Simulation summary

Calculations on Y6CoO12 [R-3] with HSE06 (remark: doubtful: the run may have ended in a false, metastable or unconverged electronic or spin state) yield a largest local spin magnetic moment μ_spin of 2.089 μ_B.

With mBJ, we obtain for Ca3TaN3 [Cmcm] a calculated minimum direct band gap of 1.138 eV.

Calculations on KY2NbO6 [R3] with MACE-MPA-0 (machine-learned potential) yield a C44 of 39.22 GPa, a Poisson's ratio νH in the Hill approximation of 0.304, a longitudinal sound speed in the polycrystalline material of 5.993 km/s, a S-wave velocity of the polycrystalline material of 3.181 km/s and a Debye characteristic temperature from elastic data of 426.9 K.

Calculations on Mg2Cd2BeTe5 [R3m] with HSE06 yield a calculated minimum direct band gap of 2.285 eV.